zinc(II) selenide (F4̄3m, cubic), (111) intrinsic stacking fault, with 2×10²⁰ free holes per cm³
functional: PBEsol on r2SCAN geometries
remark: not checked against measurements
planar fault energy: 19.6 mJ/m²

aluminum arsenide (F4̄3m, cubic), extrinsic (extra-plane) stacking fault on (111)
functional: LDA on r2SCAN geometries
remark: not checked against measurements
planar fault energy: 16.2 mJ/m²

gallium(III) arsenide (F4̄3m, cubic), (111) intrinsic stacking fault, under 2% compressive biaxial strain in the plane
functional: PBEsol on r2SCAN geometries
remark: not checked against measurements
planar fault energy: 35.4 mJ/m²

indium(III) phosphide (F4̄3m, cubic), (110) antiphase boundary, after sliding sideways from the ideal structure, with 10×10²⁰ free holes per cm³
functional: PBEsol on r2SCAN geometries
remark: not checked against measurements
planar fault energy: 271 mJ/m²

Ir₃Ta (Pm3̄m, cubic), (111) complex stacking fault, with a shift of 1/6[11-2]
functional: RPBE on r2SCAN geometries
remark: the same calculation in r2SCAN missed its lab check
planar fault energy: 778 mJ/m²

elemental silver (Fm3̄m, cubic), (111) intrinsic stacking fault, under 3% compressive strain along the plane's normal, counting the work against that constant stress
functional: PBEsol on r2SCAN geometries
remark: not checked against measurements
planar fault energy: 35.6 mJ/m²

BeO (P63mc), I3 (T2) stacking fault on (0001)
functional: PBEsol on r2SCAN geometries
remark: not checked against measurements
planar fault energy: 67.0 mJ/m²

cadmium telluride (F4̄3m, cubic), (110) antiphase boundary, after sliding sideways from the ideal structure, under 3% tensile strain along the plane's normal, counting the work against that constant stress
functional: LDA on r2SCAN geometries
remark: not checked against measurements
planar fault energy: 903 mJ/m²

Au (Fm-3m), intrinsic stacking fault on (111), under 2% tensile biaxial strain in the plane
functional: PBEsol on r2SCAN geometries
remark: not checked against measurements
planar fault energy: 72.0 mJ/m²

rhenium (P6₃/mmc, hexagonal), twin-like I3 (T2) stacking fault on (0001) planes
functional: LDA on r2SCAN geometries
remark: not checked against measurements
planar fault energy: 61.7 mJ/m²

aluminium phosphide (F4̄3m, cubic), (111) intrinsic stacking fault
functional: HSE06 on r2SCAN geometries
planar fault energy: 18.8 mJ/m²

InN (P63mc), inversion domain boundary of the type IDB* on (10-10), under 3% tensile strain along the plane's normal, counting the work against that constant stress
functional: HSE06 on r2SCAN geometries
remark: not checked against measurements
planar fault energy: 157 mJ/m²

zinc sulphide (F4̄3m, cubic), coherent twin boundary with (111) as the twin plane, a rotation twin, under 3% compressive strain along the plane's normal, counting the work against that constant stress
functional: LDA on r2SCAN geometries
remark: not checked against measurements
planar fault energy: 12.8 mJ/m²

silicon carbide (P6₃mc, hexagonal), single-layer Shockley stacking fault, (2,4) in Zhdanov's notation, in the (0001) plane, 6H polytype, Zhdanov numbers counted towards the Si face
functional: DFT (r2SCAN)
planar fault energy: 2.3 mJ/m²

rhodium metal (Fm3̄m, cubic), (111) intrinsic stacking fault, under 3% tensile strain along the plane's normal, counting the work against that constant stress
functional: RPBE on r2SCAN geometries
remark: not checked against measurements
planar fault energy: 175 mJ/m²

silicon (Fd3̄m, cubic), coherent twin boundary with (111) as the twin plane, under 3% tensile strain along the plane's normal, counting the work against that constant stress
functional: PBEsol on r2SCAN geometries
remark: not checked against measurements
planar fault energy: 0.9 mJ/m²